m-HfO2, F substituting for O complexed with Sn substituting for Hf (F_{O}–Sn_{Hf}), charge 0, spin 1/2, on the O site with 3 Hf at a mean 2.08 Å, about C1 symmetry, nucleus: O with 2 Hf at 2.01 to 2.10 Å and 1 Sn at 2.05 Å, 2.05 Å from the atom with the most spin | HSE (remark: this charge is never the stable one) | smallest-magnitude principal value of the ¹⁷O hyperfine tensor -60.1 MHz | ¹⁷O principal hyperfine coupling constant (middle by magnitude) -60.3 MHz | principal component of A(¹⁷O) with the largest absolute value -94.5 MHz | core correction A_1c to the ¹⁷O Fermi-contact hyperfine coupling 8.45 MHz
theta-Al2O3 (space group No. 12), Mg substituting for Al complexed with Mg substituting for Al (Mg_{Al}–Mg_{Al}), charge +1, spin 3/2, on the Al site with 4 O at a mean 1.77 Å and the Al site with 6 O at a mean 1.93 Å, about C1 symmetry, nucleus: O with 2 Al at 1.82 to 1.92 Å and 1 Mg at 1.93 Å, 2.97 Å from the atom with the most spin | HSE | smallest-magnitude principal value of the ¹⁷O hyperfine tensor 12.1 MHz | ¹⁷O principal hyperfine coupling constant (middle by magnitude) 12.4 MHz | principal component of A(¹⁷O) with the largest absolute value -88.0 MHz | core correction A_1c to the ¹⁷O Fermi-contact hyperfine coupling 28.1 MHz
ordered Hf0.5Zr0.5O2 (space group No. 7), Ag substituting for Hf (Ag_{Hf}), polar orthorhombic phase, Hf and Zr in alternate (001) planes, charge +1, spin 1, about C1 symmetry, nucleus: O with 2 Hf at 2.09 to 2.13 Å, 1 O at 2.19 Å and 1 Zr at 2.20 Å, 6.3 Å from the atom with the most spin | HSE (remark: a lower, rearranged state exists) | smallest-magnitude principal value of the ¹⁷O hyperfine tensor 1.14 MHz | ¹⁷O principal hyperfine coupling constant (middle by magnitude) 1.47 MHz | principal component of A(¹⁷O) with the largest absolute value -86.1 MHz | core correction A_1c to the ¹⁷O Fermi-contact hyperfine coupling 25.1 MHz